We ran RPBE//rev-vdW-DF2 on the surface reaction N2H4(ads) → 2 NH2(ads) on Mo(110) with 2.3 preadsorbed acetylacetonate ligands per nm² (1.75 nm² cell, acac: acetylacetonate) (remark: the layer has a lower arrangement that the search missed; any barrier to entering the layer is left out) and found that its energy of the transition state relative to the gas-phase reactant is -0.16 eV.